Computed values

Task: estimate the HSE06 result for Hf-site As (As_Hf) in m-hafnium dioxide (net charge +1 e).
Answer: d(As–O) for the 7th nearest O atom 2.91 Å and k_stretch(As–O) for the 7th nearest O -1.7 eV/Å²

Q: What does r2SCAN molecular dynamics give for one impact of a neutral 50 eV Ar atom on α-cristobalite SiO2(101) bearing 4.9 single silanols per nm² plus 2.5 added HCl per nm² (incident along the normal, aimed at a point 0.1 Å from the highest Si atom, on a line that passes 1.16 Å from H 0.5 Å above the top and 0.81 Å from O 0.1 Å below the top, slab at 0 K, depths below the host's highest atom, negative above it) (remark: one trajectory, not a mean)?
A: The instantaneous projectile kinetic energy (t = 22.9 fs) is 26.76 eV, the instantaneous projectile kinetic energy (t = 28.7 fs) is 20.41 eV, the instantaneous projectile kinetic energy (t = 75.3 fs) is 4.80 eV, the instantaneous projectile kinetic energy (t = 126.3 fs) is 2.36 eV, the instantaneous projectile kinetic energy (t = 180.5 fs) is 2.36 eV and the instantaneous projectile kinetic energy (t = 254.9 fs) is 2.34 eV.